## (111) face of bare rhodium, ordered monolayer of the thiol C10H5F17S (R-SH → RS* + ½ H2, R = 1H,1H,2H,2H-perfluorodecyl), packing density 3.22 molecules/nm², 2 per supercell
rev-vdW-DF2 results
remark: this kind of calculation missed its lab check
SAM thickness (uncoated surface's top atom to molecules' top atom, H atoms excluded): 13.1 Å

## amorphous 2:1:3 indium-gallium-zinc oxide, Zn atom (bonded to 4 O at 1.99 to 2.02 Å), non-defective cell, melt-quench realization 7
r2SCAN meta-GGA results
remark: such values missed their lab check; a learned potential made the glass
zinc-67 quadrupolar coupling C_Q: 18.8 MHz
quadrupole asymmetry parameter η: 0.39

## otherwise H-terminated Si(001)-2×1, band of the Ge-H stretch of GeH bonded to Ge and two Si (one mode per cell) at the reacting site after the step Ge2H6(g) → Ge2H5* + H* (at the two atoms of one dimer (bare Ge and bare Ge)), cell covering 2.4 square nanometres
r2SCAN+rVV10 results
remark: not checked against measurements; the product may have lower forms
IR intensity per cell with the field normal to the surface: 18 km/mol

## Sb-doped diamond (Fd-3m) with [Sb] = 2.8×10²¹ cm⁻³ (1.56 at.% on C sites), neutral dopants in a periodic supercell, undoped r2SCAN lattice parameters, without SOC
HSE06 on r2SCAN geometries results
remark: not checked against measurements
Fermi level position above the CBM (pristine host, same electron density, compensating jellium): 0.442 eV

## amorphous SiO2 with 4.1 Si-CH3 per nm², O atom (in a molecule with no bond to the surface; bonded to C; one of 6 alike) of intact adsorbed dicobalt hexacarbonyl tert-butylacetylene, coverage 0.69 per nm²
r2SCAN ΔSCF on r2SCAN+rVV10 geometries results
remark: not checked against measurements; one small patch, and a learned potential made the glass
initial-state part of the O 1s shift (relative to O bonded to C in gaseous CCTBA): -0.37 eV

## AlI adsorbed on Al-terminated θ-CuAl2(001) precovered with 15.7 Al per nm², 1.46 nm² cell
rev-vdW-DF2 results
remark: this method missed its lab check on clean surfaces; the surface itself rearranges
adsorbate binding energy (negative = attractive): -2.02 eV
change in E_ads with respect to the pristine surface (positive = less strongly bound): -0.10 eV

## aqueous cleavage of the Si-O bond of Si(OH)3-OSO2OH (a cluster model of SiO2 in sulfuric acid) by OH⁻ with N(CH3)4⁺, with 3 extra water molecules treated explicitly, 1 mol L⁻¹ preassembled etchant, via an associative pathway
LC-ωPBE-D3(BJ)/SMD//B3LYP-D4 results
remark: this method missed its lab check; no saddle was found, so a constrained structure stands in for it
ΔG_TS2 (Si-O breaking + H transfer, T = 25 °C, relative to the free reactants): -98.0 kJ/mol

## H-terminated Ge(111) (one H per surface Ge atom), ordered monolayer of the alkene C10H20 (Ge-H* + R-CH=CH2 → Ge-CH2CH2R*, R = octyl), packing density 4.81 molecules/nm², 2 per supercell
rev-vdW-DF2 results
remark: this kind of calculation missed its lab check; such tilts were far too large
average tilt of the tails away from the perpendicular to the surface: 35 degrees

## free-standing (-111) slab of monoclinic (P21/c) Hf0.5Zr0.5O2 with 6 cation layers, Hf and Zr in alternate planes, with 2 H2O taken up on each face, doped with 1 Si for Hf per 44 Å² cell, dopants in the second cation layer at the face with the higher vacuum level before doping
LDA on r2SCAN+rVV10 geometries results
remark: not checked against measurements; sensitive to the arrangement of H
doping-induced change in the work function difference between faces (initially higher vacuum-level face minus initially lower): -0.64 eV

## single Ru atom adsorbed on 4H-SiC(0001) whose top-layer Si atoms each carry one H, incl. any reaction with the surface
r2SCAN+rVV10 results
remark: this method missed its lab check; it reacts with the surface, and a lower structure may well be missing
−E_ads, relative to the free atom (positive for stable adsorption): 3.64 eV

## reaction Ir(cod)(Cp)* → Ir(cyclo[CCH2CH2CHCHCH2CH2CH])(Cp)* + H* on Ir(100), cod: 1,5-cyclooctadiene
RPBE//rev-vdW-DF2 results
remark: this method puts whole depositions too far uphill; an adsorbate's ring lies on the surface, and has nearly left its metal
reaction energy for separately adsorbed reactants and products: -1.97 eV

## amorphous In-Ga-Zn oxide (In:Ga:Zn = 1:4:1), Ga atom (bonded to 5 O; 3.64 Å from the defect) at an O vacancy holding one H (charge +1; as H on metal; the missing O was bonded to 2 Ga and 1 Zn; nearest metals Ga at 1.7 Å, Ga at 2.2 Å, Zn at 2.7 Å, Ga at 2.9 Å and Ga at 3.5 Å)
LAK on r2SCAN geometries results
remark: such values missed their lab check; a learned potential made the glass
C_Q (e²qQ/h) of ⁷¹Ga: 18.1 MHz

## a single Ir adatom at a close-packed step of V(110)
transition-state theory on PBEsol results
remark: the same calculation in r2SCAN+rVV10 missed its lab check on barriers
step-down hop rate per path at 25 °C: 1.1e-17 s⁻¹
step-down hop rate per path at 100 °C: 7.7e-12 s⁻¹
step-down hop rate per path at 250 °C: 3.6e-05 s⁻¹
step-down hop rate per path at 400 °C: 0.18 s⁻¹

## oxygen-vacancy–hydrogen complex near the interface of SiO2-capped polar GaN, SiO2/GaN interface #1 (Ga-polar, (0001)), 2.5 Å on the amorphous SiO2 side
r2SCAN meta-GGA results
remark: one site in one model; the passivant doesn't stay bonded at the defect; not checked against measurements
passivation energy referenced to molecular H2 (negative = exothermic, EF at mid-gap of GaN): -0.83 eV

## amorphous InGaO_x (In/Ga = 1/2), Ga atom (with a share of the trapped electrons; neighbours O at 1.90, 1.94 and 2.16 Å; nearest metal Ga at 2.62 Å; 3.17 Å from the defect) at interstitial H (charge -1; as a hydroxyl; nearest metals Ga at 2.5 Å, In at 2.6 Å, Ga at 2.8 Å, In at 2.9 Å and Ga at 2.9 Å)
LAK ΔSCF on r2SCAN geometries results
remark: not checked against measurements; a learned potential made the glass; metals trap two of the electrons, and in HSE06 such forms are almost never as stable as charge +1; includes a lasting rearrangement of the glass; without the cell's charged background, about 0.2 eV higher per unit of positive charge
Ga 2p core-level shift (CLS) from the mean Ga binding energy in the pristine film: -0.39 eV

## cubic ZnS (F-43m) doped with Ga on 1.56% of the Zn sites (4.0×10²⁰ cm⁻³), neutral dopants in a periodic supercell, undoped r2SCAN lattice parameters, without SOC
TASK on r2SCAN geometries results
remark: not checked against measurements
calculated Eg (undoped host): 3.822 eV
calculated gap between occupied and unoccupied bands of the doped supercell at the sampled k-points: 0.684 eV

## 1 ML H(fcc)/Ru(0001), N atom (in C12H33HfN4, which has no bond to the surface; bonded to 2 C and Hf; one of 3 alike) of reacted Hf(NEtMe)4 (turned into C12H33HfN4 (with H from the slab, with no bond to the surface)), surface coverage 0.63 nm⁻²
RPBE ΔSCF on r2SCAN+rVV10 geometries results
remark: its lab check passed, but had no case like this; other products may be lower; the hole is probably overscreened in this small cell
N 1s binding energy (referenced to the Fermi level, calibrated to one measured line): 398.95 eV

## body-centered cubic Nb, diffusion of the Au_{Nb}-v_{Nb} complex, path: the lowest for long-range travel
r2SCAN meta-GGA results
remark: an unconfirmed saddle
migration energy ΔEm: 1.05 eV

## a 3-atom Ti cluster on bare monoclinic HfO2(-111)
r2SCAN+rVV10 results
remark: this method missed its lab check; reactions weren't searched for, so a lower one may exist
energy of a surface-bond-breaking form relative to the ground-state intact form: 0.07 eV

## hydroxylated hexagonal La2O3(0001), with 10.0 OH per nm², surface O atom (bonded to 3 La, and to Mo of the adsorbate; 0.3 Å below the adsorbate-free surface's top heavy atom) beside intact adsorbed MoF6, coverage 0.83 per nm²
r2SCAN+rVV10 results
remark: one of several forms of this termination; the surface is metastable, as it has a lower form; a bond of the surface opens
O-La bond length (min): 2.70 Å
largest bond length d(O–La): 3.05 Å
interatomic distance of the O-Mo bond (substrate to adsorbate): 1.76 Å

## amorphous 1:2:1 indium-gallium-zinc oxide, Ga atom (bonded to 5 O; 3.79 Å from the defect) at interstitial H (charge -1; as H on metal; nearest metals Zn at 1.6 Å, Zn at 1.8 Å, Zn at 2.9 Å, In at 3.3 Å and Ga at 3.5 Å)
r2SCAN meta-GGA results
remark: not checked against measurements; a learned potential made the glass; usually not the lowest form at this charge; includes a lasting rearrangement of the glass; without the cell's charged background, about 0.2 eV higher per unit of positive charge; with the core hole its sign may differ
Ga 1s BE shift (initial state only) vs. mean Ga BE of the defect-free film: 0.40 eV
initial-state ΔBE(Ga 1s) vs. the same atom without the defect: -0.01 eV

## bare monoclinic ZrO2(-111), surface Zr atom (bonded to 6 O, and to N of the adsorbate; 0.9 Å below the adsorbate-free surface's top heavy atom) beside intact adsorbed trisilylamine, coverage 0.75 per nm²
HSE06 ΔSCF on r2SCAN+rVV10 geometries results
remark: its lab check passed, but had no case like this; its calibration, in a metal, may not carry over; at best metastable, as a reacted form is lower; less sure for a transition metal in a compound
Zr 3d5/2 BE (vs. E_vac of the adsorbate-free surface, one-point calibration to experiment): 186.69 eV

## IrAl (Pm-3m), La migration by the vacancy mechanism, on Al's site, paired with a vacancy of Al
r2SCAN meta-GGA results
Bader charge of La in the lowest-energy configuration: 1.25 e
magnetic moment of the lanthanum atom in the minimum-energy configuration: 0 μ_B
relaxation volume Ω_rel of the lowest-energy state: 13.3 Å^3
shortest La-Ir distance in the lowest-energy state: 2.69 Å
shortest La-Al distance in the lowest-energy state: 3.07 Å

## F-modified monolayer MoS2 (5.7 F/nm²), recoil ejection of MoF6S2 from the surface, MoF6S2 recoiling as a unit along the outward normal, bound to the surface by 1 Mo–S bond, its Mo initially 2.59 Å below the uppermost atom, 1.40 nm² supercell at 0 K
PBEsol on r2SCAN geometries results
remark: not checked against measurements
frozen-fragment dissociation energy for loss of neutral MoF6S2: 0.72 eV

## clean (111) surface of Pt, reaction Ni(CO)4 → Ni(CO)3* + CO* (dissociative adsorption), cell cross-section 1.07 nm² parallel to the surface
r2SCAN+rVV10 results
remark: its electronic state is in doubt
qB(reacting Pt, TS): 0.01 e
qB(reacting Ni, TS): 0.55 e
qB(reacting C, TS): 1.05 e

## Si–N bond cleavage in Si(CH2SiH3)(OH)2-NHSiH3 (a cluster model of SiCN) by H3PO4 together with H3O⁺ in aqueous solution, with 3 extra water molecules treated explicitly, 1 mol L⁻¹ preassembled etchant, via an associative pathway
PBE0-D3(BJ)/SMD//B3LYP-D4 results
remark: this method missed its lab check; the change with temperature is unreliable; ωB97M-V's Si-N barriers are far below those from measured etch rates
lg(k/s⁻¹) per bond from Eyring theory at 80 °C and c(preassociated etchant) = 1 mol/L: 5.0
lg(k/s⁻¹) per bond from Eyring theory at 160 °C and c(preassociated etchant) = 1 mol/L: 4.3

## an O vacancy holding one H in amorphous In-Al-Zn oxide (In:Al:Zn = 3:1:2)
HSE06 hybrid DFT results
remark: a learned potential made the glass; not checked against measurements; in r2SCAN it would probably ionise first at some sites
σ of the lowest single-hop Em over sites (H transfer from metal to metal, charge +1): 0.58 eV
σ over sites of the lowest single-hop barrier for metal-bonded H to hydroxyl, charge +1: 0.41 eV

## amorphous InGaO_x (In/Ga = 2/1), In atom (bonded to 6 O at 2.05 to 2.32 Å), non-defective cell, melt-quench realization 6
HSE06 on r2SCAN geometries results
remark: such values missed their lab check, which had only other elements; a learned potential made the glass; the sign means little, as η is near 1
¹¹⁵In NMR quadrupolar coupling parameter C_Q: 301 MHz

## β-Si3N4 (P63/m), B on Si's site next to Hf on Si's site, charge 0, spin 1/2, about Cs symmetry, nucleus: B with 4 N at 1.56 to 1.69 Å, part of the defect, 1.59 Å from the atom with the most spin
HSE06 hybrid DFT results
remark: in a test radical the isotropic part was over 25% off the all-electron value
A(¹¹B) principal value (smallest in magnitude): -13.5 MHz
intermediate-magnitude principal value of A(¹¹B): -19.0 MHz
principal ¹¹B hyperfine coupling constant with the largest absolute value: -20.6 MHz
core-polarization contribution to the ¹¹B isotropic hyperfine coupling constant: 1.91 MHz

## carbon on the oxygen site with added hydrogen near the interface of a-SiO2 on a-InGaZnO4, in the amorphous InGaZnO4, 2.5 Å away from interface 2
TASK results
remark: one site in one model; the glass itself may hold the carrier; the passivant doesn't stay bonded at the defect; includes a wider rearrangement of the stack; an unsure charge correction; its depth differs with its charge; the same calculation in HSE06 missed its lab check
thermodynamic transition level ε(+7/+5) relative to the valence band maximum of amorphous InGaZnO4: 1.56 eV
thermodynamic transition level ε(+5/-1) relative to the valence band maximum of amorphous InGaZnO4: 1.55 eV

## Al3Ti (I4/mmm), bound S–vacancy pair, with the vacancy on the Ti site,, S with 3 Ti and 9 Al neighbors, one Al leaving its site to form the antisite Al_Ti, incl. vacancy formation, μ_S from H2S consumed and H2 released, μ_Ti from pure Ti
PBEsol on rescaled r2SCAN geometries results
remark: not checked against measurements
heat of solution without zero-point correction: 1.80 eV
solution energy including r2SCAN zero-point energy: 1.71 eV

## Pca2_1 Hf0.5Zr0.5O2 (101) slab in vacuum (8 cation layers), polarization along c, alternating Hf and Zr planes, 1×2 supercell, 1 O²⁻ moved from the negative to the positive surface per 74 Å² cell
r2SCAN+rVV10 results
remark: not checked against measurements
interplanar spacing of cation planes 1 and 2, indexed from the surface the polarization points toward: 1.460 Å
interplanar spacing of cation planes 2 and 3, indexed from the surface the polarization points toward: 1.979 Å
interplanar spacing of cation planes 3 and 4, indexed from the surface the polarization points toward: 1.790 Å
interplanar spacing of cation planes 4 and 5, indexed from the surface the polarization points toward: 1.822 Å
interplanar spacing of cation planes 5 and 6, indexed from the surface the polarization points toward: 1.808 Å
interplanar spacing of cation planes 6 and 7, indexed from the surface the polarization points toward: 1.885 Å